{"compound": "Rh₅Ni", "space_group": "P4/mmm, #123", "method": "PBEsol+DMFT", "largest lasting moment of a d shell in the paramagnet [μB]": 0.223, "largest instantaneous moment of a d shell [μB]": 1.323, "mass enhancement of the quasiparticles": 1.346}
{"compound": "Mn₄PtPdNi₂", "space_group": "Cmmm, #65", "system": "under 10 GPa", "method": "PBEsol+DMFT", "largest lasting moment of a d shell in the paramagnet [μB]": 2.856, "largest instantaneous moment of a d shell [μB]": 3.209}
{"compound": "MnPd₄Ag", "space_group": "P1̄, #2", "system": "constrained to the MnPd₄Cu lattice", "method": "PBEsol+DMFT", "largest lasting moment of a d shell in the paramagnet [μB]": 3.997, "largest instantaneous moment of a d shell [μB]": 4.084}
{"compound": "Co2Al2Sn", "space_group": "P-3m1", "method": "PBEsol+DMFT", "largest lasting moment of a d shell in the paramagnet [μB]": 0.152, "largest instantaneous moment of a d shell [μB]": 1.331, "mass enhancement of the quasiparticles": 1.341}
{"compound": "CrRuIrGa", "space_group": "R3m, #160", "method": "PBEsol+DMFT", "largest lasting moment of a d shell in the paramagnet [μB]": 2.473, "largest instantaneous moment of a d shell [μB]": 2.892}
{"compound": "Mn3CoNi4", "space_group": "I4/mmm", "method": "PBEsol+DMFT", "largest lasting moment of a d shell in the paramagnet [μB]": 3.046, "largest instantaneous moment of a d shell [μB]": 3.341}
{"compound": "Hf₃Fe", "space_group": "Cmcm, #63", "method": "PBEsol+DMFT", "largest lasting moment of a d shell in the paramagnet [μB]": 0.245, "largest instantaneous moment of a d shell [μB]": 1.737, "mass enhancement of the quasiparticles": 1.114}
{"compound": "Sr₂Mn₄PbSi₃", "space_group": "Amm2, #38", "method": "PBEsol+DMFT", "largest lasting moment of a d shell in the paramagnet [μB]": 2.247, "largest instantaneous moment of a d shell [μB]": 2.813}
{"compound": "MgNb2B6", "space_group": "P6/mmm", "method": "PBEsol+DMFT", "largest lasting moment of a d shell in the paramagnet [μB]": 0.037, "largest instantaneous moment of a d shell [μB]": 1.676, "mass enhancement of the quasiparticles": 1.054}
{"compound": "TiFe₂Ga", "space_group": "Fm3̄m, #225", "method": "PBEsol+DMFT", "largest lasting moment of a d shell in the paramagnet [μB]": 0.590, "largest instantaneous moment of a d shell [μB]": 1.850, "mass enhancement of the quasiparticles": 1.718}
{"compound": "NiAuIn₄", "space_group": "P4/mmm, #123", "method": "PBEsol+DMFT", "largest lasting moment of a d shell in the paramagnet [μB]": 0.036, "largest instantaneous moment of a d shell [μB]": 0.950, "mass enhancement of the quasiparticles": 1.076}
{"compound": "LuNb₂Al₄", "space_group": "I4/mmm, #139", "method": "PBEsol+DMFT", "largest lasting moment of a d shell in the paramagnet [μB]": 0.108, "largest instantaneous moment of a d shell [μB]": 1.754, "mass enhancement of the quasiparticles": 1.074}
{"compound": "CaFeAgSi2", "space_group": "I-4m2", "method": "PBEsol+DMFT", "remark": "not the ground state", "largest lasting moment of a d shell in the paramagnet [μB]": 1.358, "largest instantaneous moment of a d shell [μB]": 2.082, "mass enhancement of the quasiparticles": 2.634}
{"compound": "SrCo₂NiF₈", "space_group": "P2/m, #10", "method": "PBEsol+DMFT", "remark": "not the ground state", "largest lasting moment of a d shell in the paramagnet [μB]": 2.932, "largest instantaneous moment of a d shell [μB]": 2.943}
{"compound": "W₂NbS₅Te", "space_group": "P3m1, #156", "method": "PBEsol+DMFT", "largest lasting moment of a d shell in the paramagnet [μB]": 0.225, "largest instantaneous moment of a d shell [μB]": 1.691, "mass enhancement of the quasiparticles": 1.129}
{"compound": "Hf₂Zr₂TiS₁₀", "space_group": "R3m, #160", "method": "PBEsol+DMFT", "largest lasting moment of a d shell in the paramagnet [μB]": 0.148, "largest instantaneous moment of a d shell [μB]": 1.421, "mass enhancement of the quasiparticles": 1.090}